Calculated properties

We ran hybrid DFT (HSE06) on the (100) surface of BaPt4In6 (I-42m) (10.6 Å film) and found that its computed bandgap is 0.00 eV. When a monazite-type SrSeO₄(0 0 1) slab (thickness t = 3.5 Å) is calculated with hybrid DFT (HSE06), the computed bandgap is 5.97 eV.